Calculated properties

[HSE06] Hf3O (space group P6322, #182): DOS within ~0.2 eV of EF = 0.385 states/eV per atom
[vdW-DF-C09] Cu6TaVTe8 (space group P-4m2, #115): computed largest eigenvalue gap in the neighborhood of the Fermi level = 0.647 eV, computed electronic gap between occupied and empty levels = 0.647 eV
[r2SCAN] Y6GaTe5 (space group C2/m, #12): DOS within ~0.4 eV of EF = 0.416 states/eV per atom
[r2SCAN] Zn4SSe2Te (space group I-4, #82): computed largest eigenvalue gap in the neighborhood of the Fermi level = 1.807 eV, computed electronic gap between occupied and empty levels = 1.807 eV
[r2SCAN] Sr5Ga2Sb (space group Fmmm): lattice constant a = 12.01 Å, length of lattice vector b = 12.01 Å, lattice parameter c = 15.59 Å
[PBEsol] BaRh2Zn (11-20) surface (space group R3m, #160), 6.6-Å-thick slab: specific surface energy = 1.27 J/m²
[r2SCAN+D3(BJ)] InGaSe3 (space group Cmc21), sheet, 1 layer: ionization energy = 6.44 eV
[WC] Ag2PtF6 (space group R-3, #148), zinc incorporated on the silver sublattice, 1 of 8 replaced: total spin moment per cell = 1 Bohr magnetons, largest on-site spin moment = 0.200 Bohr magnetons